First-principles data

Formula, Symmetry, Theory, ΔEf [eV per atom]
Ca2YZn3, P4/mmm, PET-MAD-S 1.6 (machine-learned potential), -0.30